Simulation summary

C₆H₈N₂ [No. 14], at 6 GPa by evGW0@r2SCAN → calculated band gap 4.86 eV
TiZr₂S₅Se [No. 8], -0.75% biaxial strain in the (001) plane by r2SCAN+D3(BJ) → onset of strong absorption (10 per μm) 1.452 eV, reflectance at 589 nm 40.05 %, refractive index at 589 nm 3.630, extinction coefficient at 589 nm 1.669, refractive index at 193 nm 1.988, extinction coefficient at 193 nm 1.913
Ba₂Nb₅O₉ [No. 123], +3% biaxial strain in the (001) plane by HSE06 → calculated band gap 0.00 eV
Cr₃Ge [No. 223], -0.5% uniaxial strain along [111] by r2SCAN → lattice constant a 4.536 Å, density 8.137 g/cm³, mean distance to the nearest neighbour 2.334 Å, shortest distance from Ge to its first shell of neighbours 2.532 Å, longest distance from Ge to its first shell of neighbours 2.539 Å, mean transverse strain 0.137 %; vs measured: unstrained Cr3Ge (A15, Pm-3n): a = 4.631 Å; unstrained Cr3Ge (cubic, Pm-3n): density = 7.68 g/cm³
Hf₃PtSe₈ [No. 164] by HSE06+D3(BJ) → calculated band gap 0.82 eV
MgHg2Te3 [Cc] by HSE06 → calculated smallest direct gap 1.014 eV, hole mass (harmonic mean over directions) 0.190 m_e
FePTe [No. 14] by HSE06 → calculated smallest direct gap 1.919 eV
C₁₀HgMn₂O₁₀ [No. 2], at 4.5 GPa by rVV10 → hole mass (harmonic mean over directions) 2.917 m_e
NbPt [No. 10], on the lattice of NbRh by BEEF-vdW → density of states within about 0.2 eV of the Fermi level 0.655 states/eV per atom
In₂Te₃ [No. 42] by LDA (remark: doubtful: it includes the strain energy of another functional's geometry) → formation energy -0.21 eV/atom; vs measured: In2Te3 (F-43m): formation enthalpy = -47.4 kcal/mol (298 K, combustion calorimetry)
ZnCl2, sheet, +0.75% biaxial strain in its plane by PET-OMAD-S (machine-learned potential) (remark: without LO-TO splitting) → highest zone-center phonon frequency 263 cm-1
La2Au6Tl [P-3m1] by LDA → calculated band gap 0.00 eV
L10 NiFe, +3.38% shear strain between [001] and [100] by HSE06 → net magnetic moment 1.80 μB/atom; vs measured: unstrained Fe0.5Ni0.5 (alloy, Fm-3m): saturation moment per atom = 1.56 μB (single crystal, 300 K, disordered, volume magnetization)
PdPtNi4B2 [Amm2], -0.8% biaxial strain in the (001) plane by WC → density of states within about 0.2 eV of the Fermi level 0.652 states/eV per atom
WMoNi2 [P4/mmm] by SevenNet-l3i5 (machine-learned potential) → lowest optical phonon at the zone centre (negative if imaginary) 89.97 cm⁻¹
Ga₄AlN₂P₃ [No. 160] by PET-OMat-S (machine-learned potential) → lowest optical phonon at the zone centre (negative if imaginary) 58.31 cm⁻¹